TaNb2P3 (space group Cm) | GGA-PBE (remark: doubtful: it includes the strain energy of another functional's geometry) | formation energy: -1.01 eV per atom
Zn2CdPb (space group F-43m, cubic) | revPBE | formation energy: 0.26 eV per atom
HfSnS4 (space group P2/m) | DFT-LDA (remark: doubtful: it includes the strain energy of another functional's geometry) | formation energy: -1.05 eV per atom
ordered PbS0.5Se0.5 (space group R-3m, rhombohedral) | GGA-PBE (remark: doubtful: it includes the strain energy of another functional's geometry) | formation energy: -0.56 eV per atom